First-principles data

According to r2SCAN, Sr3NiC6 in P63/m has a theoretical least direct gap of 0.76 eV.